Compound & Space group & System & Method & Remark & Result & lab value \\
\hline
Hg2Cd3Te5 & R3m & +1% biaxial strain in the (11-20) plane & DFT-HSE06 & - & calculated smallest valence-to-conduction band gap at the same k-point 0.627 eV; E(ε) − E(0) 1.345 meV per atom; average in-plane normal stress (+ tensile, − compressive) 0.682 GPa & - \\
21R-CSi & - & +2.25% shear deformation between [1-100] and [11-20] & DFT-HSE06 & - & calculated smallest valence-to-conduction band gap at the same k-point 3.918 eV & unstrained CSi (cubic, F-43m): smallest direct gap 6.0 eV (300 K) \\
CoGaO$_3$ & P6$_3$/mmc & - & DFT-r2SCAN & doubtful: two programs disagree under PBEsol & calculated smallest valence-to-conduction band gap at the same k-point 1.889 eV & - \\
PbSSe$_3$Zn$_3$ & Pmm2 & ε_[010] = +1%, uniaxial & TASK & - & calculated smallest valence-to-conduction band gap at the same k-point 2.671 eV & - \\
Ge$_5$Ni$_2$Pt$_3$Ti$_5$ & C2 & at 10 GPa & GW (G₀W₀@r2SCAN) & - & calculated smallest valence-to-conduction band gap at the same k-point 1.276 eV & - \\
ordered Na$_{0.5}$Li$_{0.5}$ScS$_2$ & P3m1 & at 16 GPa & GW (G₀W₀@r2SCAN) & - & calculated smallest valence-to-conduction band gap at the same k-point 3.689 eV & - \\
O$_4$Rb$_3$Tc & I-42m & - & DFT-HSE06 & - & calculated smallest valence-to-conduction band gap at the same k-point 2.607 eV & - \\
CH$_6$F$_6$N$_3$Sb & R-3m & - & HISS & - & calculated smallest valence-to-conduction band gap at the same k-point 5.735 eV & - \\